{"formula": "fully dehydroxylated α-quartz SiO₂(0001) surface terminated by siloxane bridges", "case": "reaction BCl3 → BCl2* + Cl* (dissociative adsorption), 1.44 nm² cell", "xc": "transition-state theory on rev-vdW-DF2//r²SCAN+rVV10", "remark": "r2SCAN+rVV10 missed its lab check on barriers; may be largely strain", "log10 of the number of barrier crossings per second per free site from the gas at 1 Torr and 100 °C": -41.5, "log10 of the number of barrier crossings per second per free site from the gas at 1 Torr and 200 °C": -32.6, "log10 of the number of barrier crossings per second per free site from the gas at 1 Torr and 300 °C": -26.7, "log10 of the number of barrier crossings per second per free site from the gas at 1 Torr and 400 °C": -22.5, "log10 of the first-order rate constant in s⁻¹ for barrier crossing from the adsorbed state at 100 °C": -34.4, "log10 of the first-order rate constant in s⁻¹ for barrier crossing from the adsorbed state at 200 °C": -24.7}
{"formula": "Si(111), with one Cl on each top Si atom", "case": "etch step (*Si)3SiCl + HCl(g) → (*Si)2SiCl2 + *SiH (HCl breaking the Si-Si back bond), 1.15 nm² cell", "xc": "transition-state theory on HSE06-D3(BJ)//r²SCAN+rVV10", "remark": "r2SCAN+rVV10 missed its lab check on barriers; other bonds change too", "common logarithm of the reaction frequency per free site in s⁻¹ at 25 °C, gas supplied at 1 Torr": -45.5, "common logarithm of the reaction frequency per free site in s⁻¹ at 250 °C, gas supplied at 1 Torr": -25.0, "common logarithm of the reaction frequency per free site in s⁻¹ at 600 °C, gas supplied at 1 Torr": -14.0, "log10 of the first-order rate constant in s⁻¹ for reaction of the adsorbed reactant at 25 °C": -39.2, "log10 of the first-order rate constant in s⁻¹ for reaction of the adsorbed reactant at 250 °C": -17.9}